[r²SCAN] Sr2AlSbO6 (space group I4/m): total magnetic moment per atom = 0.0 μB per atom
[r²SCAN] LiNbTeO6 (space group No. 146), (01-12) facet (remark: may be polar): surface formation energy = 1.3 J m-2
[PBEsol] famatinite Cu3SbS4 (space group I-42m): calculated density = 4.83 g/cc, decomposition energy (negative if stable) = 22 meV/atom, density of states at the Fermi level = 0.25 per eV per atom [expt.: density 4.69 g/cm³ (famatinite, 299 K, X-ray cell volume)]
[r2SCAN0] Ca8Pt6Al(PF6)F42 (space group No. 148), spin-unpolarized: calculated density = 4.42 g/cc